First-principles data

Calculations on Rh-site Ni in B2 InRh (doped with 6.25% nickel) with DFT-r2SCAN yield a density of states within about 0.4 eV of the Fermi energy of 0.499 states/eV per atom.

With DFT-PBEsol, we obtain for SnZn2Au8 (space group No. 12) a formation energy of -0.12 eV atom⁻¹.

With rev-vdW-DF2, we obtain for Ag3CuN4C4O4 (space group No. 2) an effective mass of electrons of 0.74 mₑ.

Calculations on a (100)-oriented surface of Bi2Ga (space group No. 139) (thickness t = 9.3 Å) with DFT-r2SCAN yield a density of states within about 0.2 eV of the Fermi energy of 0.439 states/eV per atom.

With DFT-HSE06, we obtain for Na-site Mg (site 3 of 3) in InNa3Cl6 (space group No. 146) (on 1 of 9 sublattice sites) a theoretical largest eigenvalue gap in the neighborhood of the Fermi level of 2.752 eV, a theoretical E_LUMO − E_HOMO of 1.190 eV, a total magnetization of the cell of 1 μB and a max. atomic spin moment m_s of 0.458 μB.

With DFT-PBEsol, we obtain for a neutral Sb monovacancy (site 2 of 2) in a sheet of antimony sulfide (30-atom host supercell) a workfunction of 5.39 eV.

With HISS, we obtain for the (001) surface of NaCuZrTe3 (space group Pnma) (5.4 Å film) a CBM depth below vacuum of 3.88 eV.

Calculations on the (001) surface of Rh2WO6 (space group P42/mnm) (18.0 Å film) with DFT-HSE06 yield a theoretical band gap of 0.72 eV.

With PET-OMat-S (machine-learned potential), we obtain for Mn-site Cu in Fe3MnN4 (space group No. 121) (on 1 of 4 sublattice sites) an energy of substitution of 2.06 eV.

Calculations on a (100)-oriented surface of Pt7Rh3 (space group No. 12) (thickness t = 6.9 Å) with r2SCAN+SOC (remark: doubtful: it includes the strain energy of another functional's geometry) yield a specific surface energy of 2.20 J m-2.

With MS0, we obtain for a neutral As-on-Al antisite (next to 2 As and 2 P) in Al4In4P3As5 (space group No. 8) (32-atom supercell, elemental reference states) (remark: doubtful: it includes the strain energy of another functional's geometry) a defect formation energy of 2.84 eV.

With WC, we obtain for a neutral I monovacancy in a sheet of InYI6 (32-atom host supercell) a CBM depth below vacuum of 4.72 eV.